Calculated properties

InGaS₂ [P3m1], on the lattice of InGaSe2 by r2SCAN+D3(BJ) -> incompressibility 11 GPa
Zr₂PtPd₃Si₄ [P4̄m2] by SCAN -> calculated band-gap energy 0.00 eV
CaRu4Sb12 [Im-3] by PBEsol -> incompressibility 96 GPa
CaSc2O4 [Pnma] by r²SCAN -> longest center-to-vertex distance in the Ca coordination polyhedron 2.650 Å
SrBaZr₂O₆ [P4/mmm] by r²SCAN -> ΔEf -3.62 eV per atom
C6H3F3 [C2/c] by r2SCAN+D4 -> effective mass of electrons 3.08 m_0
ZrTi₃N₄ [Cmmm] by LDA -> electronic density of states near the Fermi level (within about 0.2 eV) 0.407 states/eV per atom
AgZr₃C₂ [P6₃/mmc], on the lattice of CdZr3C2 by PBEsol -> electronic density of states near the Fermi level (within about 0.4 eV) 0.538 states/eV per atom
Ru9Al [P-6m2], on the lattice of Ru9Co by PBEsol -> average nearest-neighbor distance ⟨dNN⟩ 2.603 Å, avg. NN distance at the Al site (12 neighbors) 2.636 Å
CrPt₃Se₈ [C2/m] by HSE12s -> maximum local spin moment 3.177 μ_B
RbBaCl₃ [P4/mbm] by rSCAN (remark: doubtful) -> orientationally averaged effective hole mass (harmonic average) 2.699 m_0
MnIrCoGe [F4̄3m] by PBEsol -> incompressibility 235 GPa
Li₂MnSnSe₄ [I4̄], +1.5% biaxial strain in the (110) plane by PBEsol -> magnetization M 0.00 Bohr magnetons per atom
Ca₄PdO₆ [R3̄c] by SevenNet-l3i5+D3(BJ) (machine-learned potential) -> ΔEf -2.41 eV per atom
CGe2Si5 [Pmm2] by SCAN+rVV10 -> ΔEf 0.22 eV per atom
CdHg₃Se₄ [R3m] by PBEsol -> elastic modulus C44 12.55 GPa, Voigt-Reuss-Hill Poisson ratio ν_VRH 0.372, polycrystalline P-wave velocity 3.093 km/s, shear sound speed (polycrystalline) 1.397 km/s, ΘD (elastic) 153.0 K